Simulation summary

crystal	symmetry	case	method	remark	result
sinoite (disilicon dinitride oxide)	-	complex formed by oxygen on the nitrogen site and fluorine at the oxygen position (O_N–F_O), ground-state structure at each charge state q	HSE06	not checked against measurements	ΔE^f (q = -2, EF = Ev, hydrostatic, ΔV/V0 = -1.5%) 75 meV; ΔE^f (q = -2, EF = Ev, hydrostatic, ΔV/V0 = +1.5%) -56 meV; formation energy at -2% (001) biaxial strain relative to the unstrained crystal, charge state -2, Fermi level at the valence band maximum -23 meV; formation energy at +2% (001) biaxial strain relative to the unstrained crystal, charge state -2, Fermi level at the valence band maximum 30 meV; strain-induced shift in formation energy for charge state q = -2 with EF at the valence band maximum, uniaxial stress along [100], ε = -1% 115 meV; strain-induced shift in formation energy for charge state q = -2 with EF at the valence band maximum, uniaxial stress along [100], ε = +1% -127 meV
ZB indium phosphide	-	complex formed by a hydrogen interstitial defect and a phosphorus vacancy (H_i–V_P), ground-state structure at each charge state q	HSE06	-	formation energy change ΔE_form of the defect in charge state 0 for a -1.5% hydrostatic change in cell volume -101 meV; formation energy change ΔE_form of the defect in charge state 0 for a +1.5% hydrostatic change in cell volume 87 meV; formation energy shift for q = 0 under -2% in-plane biaxial strain on (001), energetically preferred orientation -426 meV; formation energy shift for q = 0 under +2% in-plane biaxial strain on (001), energetically preferred orientation -30 meV; ΔE_form (-1% strain, uniaxial stress ∥ [110], q = 0, most stable orientation) -113 meV; ΔE_form (+1% strain, uniaxial stress ∥ [110], q = 0, most stable orientation) -8 meV
c-silicon	-	complex formed by substitutional indium and substitutional aluminum (In_Si–Al_Si), ground-state structure at each charge state q	HSE06	-	formation energy change ΔE_form of the defect in charge state 0 for a -1.5% hydrostatic change in cell volume 161 meV; formation energy change ΔE_form of the defect in charge state 0 for a +1.5% hydrostatic change in cell volume -160 meV; formation energy shift for q = 0 under -2% in-plane biaxial strain on (001), energetically preferred orientation 196 meV; formation energy shift for q = 0 under +2% in-plane biaxial strain on (001), energetically preferred orientation -317 meV; ΔE_form (-1% strain, uniaxial stress ∥ [110], q = 0, most stable orientation) -3 meV; ΔE_form (+1% strain, uniaxial stress ∥ [110], q = 0, most stable orientation) -112 meV
alpha-Al2O3	R-3c	Hf on Al's site, in its lowest form at each charge	HSE06	not checked against measurements	ΔE^f (q = -1, EF = Ev, hydrostatic, ΔV/V0 = -1.5%) 411 meV; ΔE^f (q = -1, EF = Ev, hydrostatic, ΔV/V0 = +1.5%) -408 meV; formation energy at -2% (001) biaxial strain relative to the unstrained crystal, charge state -1, Fermi level at the valence band maximum 1018 meV; formation energy at +2% (001) biaxial strain relative to the unstrained crystal, charge state -1, Fermi level at the valence band maximum -1200 meV; strain-induced shift in formation energy for charge state q = -1 with EF at the valence band maximum, uniaxial stress along [100], ε = -1% 173 meV; strain-induced shift in formation energy for charge state q = -1 with EF at the valence band maximum, uniaxial stress along [100], ε = +1% -216 meV
baddeleyite-type hafnium oxide	-	iron at the hafnium position (Fe_Hf), ground-state structure at each charge state q	HSE06	the spin is unsure; the supercell may bias an open shell's anisotropy; not checked against measurements	formation energy change ΔE_form of the defect in charge state 0 for a -1.5% hydrostatic change in cell volume -59 meV; formation energy change ΔE_form of the defect in charge state 0 for a +1.5% hydrostatic change in cell volume 54 meV; E_form(ε_biax = -2%) − E_form(ε_biax = 0), (001) plane, q = 0 -284 meV; E_form(ε_biax = +2%) − E_form(ε_biax = 0), (001) plane, q = 0 160 meV; strain-induced shift in formation energy for charge state q = 0, uniaxial stress along [100], ε = -1% -21 meV; strain-induced shift in formation energy for charge state q = 0, uniaxial stress along [100], ε = +1% 20 meV
low quartz (silica)	-	complex formed by a fluorine interstitial defect and nitrogen at the oxygen position (F_i–N_O), ground-state structure at each charge state q	HSE06	the supercell may bias an open shell's anisotropy; it may have changed its form; not checked against measurements	ΔE^f (q = -1, EF = Ev, hydrostatic, ΔV/V0 = -1.5%) 79 meV; formation energy at -2% (001) biaxial strain relative to the unstrained crystal, charge state -1, Fermi level at the valence band maximum 256 meV
c-boron arsenide	-	arsenic vacancy (V_As), ground-state structure at each charge state q	HSE06	the same atoms are lower as another defect; the spin is unsure; not checked against measurements	ΔE^f (q = -1, EF = Ev, hydrostatic, ΔV/V0 = -1.5%) -41 meV; ΔE^f (q = -1, EF = Ev, hydrostatic, ΔV/V0 = +1.5%) 25 meV; ΔEf at -2% biaxial strain in the (001) plane, lowest-energy defect orientation, q = -1, EF = E_VBM -340 meV; ΔEf at +2% biaxial strain in the (001) plane, lowest-energy defect orientation, q = -1, EF = E_VBM -266 meV; strain-induced shift in formation energy for the lowest-energy defect orientation, uniaxial stress along [110], -1% strain, q = -1, EF = E_VBM -111 meV; strain-induced shift in formation energy for the lowest-energy defect orientation, uniaxial stress along [110], +1% strain, q = -1, EF = E_VBM -59 meV
Ni	Fm-3m	Al on Ni's site	RPBE	this method missed its lab check	change in defect formation energy at -1.5% volumetric strain under hydrostatic deformation 28 meV; change in defect formation energy at +1.5% volumetric strain under hydrostatic deformation -28 meV; formation energy shift under -2% in-plane biaxial strain on (111) 55 meV; formation energy shift under +2% in-plane biaxial strain on (111) -51 meV; ΔEf at -1% strain under uniaxial stress along [100] 5 meV; ΔEf at +1% strain under uniaxial stress along [100] -6 meV